- FeRhAl2 in P4/mmm: r²SCAN imaginary part of the dielectric constant due to interband transitions at 3 eV 8.6, imaginary part of the dielectric constant due to interband transitions at 5 eV 8.3
- LaY4Sc2 in P1: r²SCAN 5d-projected electron count per La site in the occupied bands 2.6, lanthanum 5d band centre (filled states only, Fermi level at zero) -1.04 eV, 4f-projected electron count per La site in the occupied bands 0.1, lanthanum 4f band centre (filled states only, Fermi level at zero) -0.51 eV, 4d-projected electron count per Y site in the occupied bands 2.1, yttrium 4d band centre (filled states only, Fermi level at zero) -0.91 eV
- Hf6NbSn2 in P-62m: r²SCAN mean Bader basin volume V_Bader of Hf 18.4 Å^3, mean Bader basin volume V_Bader of Nb 26.9 Å^3, mean Bader basin volume V_Bader of Sn 30.6 Å^3
- Y8SiBi3Te4 in R-3m: r²SCAN+rVV10 E_f -1.4 eV per atom
- Cu4ScS4 in I-42m: r²SCAN imaginary part of the dielectric constant due to interband transitions at 3 eV 5.3, imaginary part of the dielectric constant due to interband transitions at 5 eV 3.8
- BaNp(PO4)2 in C2/c: r²SCAN+U absolute value of the spin moment μ_S at the Np site (SOC included) 2.54 μ_B
- FeInF3 in I4/mcm: r²SCAN+U first-neighbor distance r(Fe–F) 2.01 angstrom, first-neighbor distance r(In–F) 2.93 angstrom
- Rb2CdP2S6 in P21/c: r²SCAN+rVV10 shifted to the HSE06 gap lowest photon energy with direct absorption coefficient α_dir ≥ 1 μm⁻¹ 4.22 eV, theoretical absorption onset relative to the band gap 0.33 eV, lowest photon energy with direct absorption coefficient α_dir ≥ 10 μm⁻¹ 4.48 eV, direct absorption coefficient at 589 nm 0.00 per μm, ideal solar cell efficiency for a 0.5 μm thick absorber with direct absorption only 0.0 %
- La5Pt5Au2 in C2/m: r²SCAN real dielectric function ε_1(633 nm) 3.0, absorptive part ε_2 of the complex permittivity for 633 nm light 13
- K3AgNp2S6 in C2/m: r²SCAN+rVV10 shifted to the HSE06 gap theoretical absorption onset relative to the band gap 0.01 eV, lowest photon energy with direct absorption coefficient α_dir ≥ 10 μm⁻¹ 2.19 eV, direct absorption coefficient at 589 nm 0.00 per μm, ideal solar cell efficiency for a 0.5 μm thick absorber with direct absorption only 19.1 %
- Sc3RhGa2AlSn2 in Amm2: r²SCAN CIE 1976 lightness 75, a* value 1, color parameter b* -2, chroma in the CIE L*a*b* colour space 2
- LiAgHfCl6 in P-31c: r²SCAN + spin-orbit coupling magnitude of the valence-band spin splitting 0.00 meV, valence-band spin-splitting constant 0.00 eV Å, spin-orbit-induced spin splitting in the conduction band 0.00 meV, conduction-band spin-splitting coefficient α 0.00 eV Å
- Zr3Pd2 in P4/mbm: r²SCAN real dielectric function ε_1(633 nm) -7.0, absorptive part ε_2 of the complex permittivity for 633 nm light 21
- RuB4 in Pmmn: r²SCAN DOS at the Fermi level 0.053 per eV per atom
- Rb5KH6 in C2/m: r²SCAN+rVV10 shifted to the HSE06 gap long-wavelength limit of the optical refractive index n_∞ 1.61, electronic dielectric constant 2.60, refractive index at 589 nm 1.66, optical birefringence (λ → ∞) 0.000, refractive-index anisotropy at 589 nm 0.000, reciprocal dispersive power 17
- ZrVSn in I4/mmm: r²SCAN mean Bader basin volume V_Bader of Zr 17.0 Å^3, mean Bader basin volume V_Bader of V 15.0 Å^3, mean Bader basin volume V_Bader of Sn 28.7 Å^3
- Tl2GeAs2S6 in P-3: r²SCAN+rVV10 E(VB) − E(VB−1) 0.17 eV
- SmRu3B2 in P6/mmm: r²SCAN magnitude of e²qQ/h at the B site 0.143 MHz, maximum boron nuclear quadrupole resonance (NQR) frequency 0.072 MHz
- BaPt6B4 in P-3m1: r²SCAN (remark: metallic, and in good metals electrons carry most of the heat) ratio of bulk modulus to shear modulus 4.41, longitudinal speed of sound 4.27 km/s, transverse wave speed c_T 1.78 km/s, average elastic wave velocity v_m 2.01 km/s, Debye temperature (Θ_D) 238 K, minimum lattice thermal conductivity 0.69 W/m·K
- AmOS in Cmce: r²SCAN shifted to the HSE06 gap refractive index along the a axis at 589 nm 3.68, RI at 589 nm (along b) 3.32, refractive index for 589 nm light polarised parallel to the c-axis 3.67
- Dy3SnC in Pm-3m: r²SCAN unscreened plasma energy of the conduction electrons 3.28 eV, lowest plasmon energy 0.67 eV, onset of interband transitions 0.66 eV, extent of the optically clear region above the plasmon energy 0.00 eV, fraction of incident sunlight absorbed by an opaque specimen 55 %, luminous transmittance of a 10 nm thick film 29 %
- RbTlSn2Br6 in C2/c: r²SCAN+rVV10 main component V_zz of the EFG tensor at Rb 2.93 ×10²¹ V/m², EFG asymmetry (Rb) 0.05, magnitude of e²qQ/h at the Rb site 9.45 MHz, maximum rubidium nuclear quadrupole resonance (NQR) frequency 4.73 MHz, main component V_zz of the EFG tensor at Tl -6.62 ×10²¹ V/m², EFG asymmetry (Tl) 0.69
- ScHf3 in Pmm2: r²SCAN imaginary part of the dielectric constant due to interband transitions at 0.5 eV 42, imaginary part of the dielectric constant due to interband transitions at 0.75 eV 37, imaginary part of the dielectric constant due to interband transitions at 1 eV 37, imaginary part of the dielectric constant due to interband transitions at 1.25 eV 27, imaginary part of the dielectric constant due to interband transitions at 1.5 eV 22, imaginary part of the dielectric constant due to interband transitions at 2 eV 20
- K2Cr2TiSe6 in C2/m: r²SCAN+rVV10 electron density-of-states effective mass 4.3 m0, effective density of states for electrons at room temperature 2.2e+20 cm⁻³, energy separation to the next conduction band of the same spin 0.02 eV, energy offset to the CBM of the other spin channel 0.05 eV, m_h* 0.95 m0, density of states effective mass of holes 1.5 m0